DFT results

Task: estimate the HSE06 result for TaMo₂ [Cmme].
Answer: electronic density of states near the Fermi level (within about 0.2 eV) 0.463 states/eV per atom

Task: estimate the r²SCAN result for La₂ScInO₆ [R3̄].
Answer: formation energy -3.29 eV/atom

Task: estimate the ωB97X result for GaAl₂PAs₂ [P3m1].
Answer: calculated direct gap Eg,dir 6.792 eV

Q: What does vdW-DF3-opt2 give for Pt₂AlGa [P4/mmm]?
A: The volume is 14.8 Å³/atom.